Simulation summary

crystal; symmetry; case; functional; result
LiSc; P4/nmm; P4/nmm-type order, 17% pairs of dissimilar atoms; PBE; DOS near E_F (about ±0.2 eV) 1.243 states/eV per atom
AsSbSTe2; -; 2D slab; PBEsol; average electron effective mass 0.09 m0